DFT results

Task: estimate the RPBE//rev-vdW-DF2 result for the reaction Al(CH3)* + H* → Al* + CH4* on Ru(10-15) (remark: this method puts whole depositions too far uphill).
Answer: reaction energy relative to isolated adsorbed species, without coadsorbate interactions 0.25 eV